TiSnBa2O6 (space group No. 123), -1% equibiaxial strain in (110); CHGNet 0.3.0 (machine-learned potential); average volume per atom: 13.8 Å³ per atom
Zn2Mg3O5 (space group No. 71); DFT (PBEsol); average volume per atom: 9.5 Å³ per atom
GaIn5Sb6 (space group No. 12), at 0.5 GPa; r2SCAN meta-GGA; average volume per atom: 27.3 Å³ per atom
SnCuInAg (space group No. 6), at 6 GPa; DFT (PBE); average volume per atom: 19.4 Å³ per atom